* KAcS2 (space group P63/mmc), (20-21) slab: r²SCAN+rVV10 γ_surf 0.66 J/m^2
* MgNbB4 (space group Immm): r2SCAN meta-GGA bulk modulus K 226 GPa
* Li4PdH5 (space group I4/m): r2SCAN meta-GGA mean atomic volume 8.0 Å³ per atom
* Li2In3Ge3 (space group Imm2): r2SCAN meta-GGA transport spin polarisation Pt (negative for minority spin) 0.00 %, ωp,min over all directions 3.90 eV, plasma frequency maximized over polarization directions 4.08 eV, resistivity–mean free path product 23.6 10⁻¹⁶ Ω m², (ρλ)_min (best transport axis) 22.3 10⁻¹⁶ Ω m², worst-axis ρλ product 25.7 10⁻¹⁶ Ω m²
* Pb4Te2SeS (space group R-3m): HSE06 hybrid DFT computed direct band gap 0.97 eV
* MgNb2Co3Sb3 (space group Imm2): HSE06 hybrid DFT computed band gap Eg 1.23 eV
* Ba4Bi2Cd2O10(O2) (space group P1): r2SCAN meta-GGA magnetization M 0.00 Bohr magnetons per atom
* CdZnSbAs (space group Pca21): AMSET without the carriers' screening of phonons (r²SCAN's bands fitted to HSE06's, with spin-orbit coupling) AMSET hole drift mobility at T = 600 K 129 cm2/V·s, peak thermoelectric power factor (PF) for holes calculated with AMSET at 600 K 24.9 μW/(cm K²), p-type Seebeck coefficient S (10¹⁹ cm⁻³, 600 K, AMSET) 271 uV/K, figure of merit zT at 600 K and optimal hole doping, using an assumed value of κl 0.66, hole mobility μh at 600 K along the second-highest-mobility axis (AMSET) 142 cm2/V·s, Fröhlich scattering rate for holes in the pristine material at 600 K 41.2 per ps